{"compound": "CoPt", "space_group": "Pmma", "method": "PBEsol+DMFT", "remark": "not the ground state", "largest persistent d-electron local moment in the paramagnet [μ_B]": 1.388, "largest instantaneous d-shell magnetic moment [μ_B]": 1.846, "m*/m_band": 2.971}
{"compound": "NbNiSn", "space_group": "F4̄3m, No. 216", "system": "pressure: 1.5 GPa", "method": "MACE-MPA-0 (machine-learned potential)", "lowest Γ-point phonon frequency excluding acoustic modes (imaginary reported as negative) [cm-1]": 199.2}